Calculations on SnTiO3 (P21/m, #11) with LDA+U yield a mean electron mass of 0.62 m_e. With rVV10, we obtain for V2PtS2Se4 (P3m1) a density of 6.053 g/cm³, a mean distance to the nearest neighbour of 2.488 Å, a lattice constant a of 3.547 Å, a lattice constant c of 17.05 Å and a mean distance from the V site to its 6 nearest neighbours of 2.519 Å. Calculations on Ag2GaBSeS3 (P1) with DFT-HSE06 yield a mean electron mass of 0.20 m_e. Calculations on CdRhNiIn (F-43m, #216) with DFT (LDA) yield a lowest optical phonon at the zone centre (negative if imaginary) of 136.0 cm⁻¹.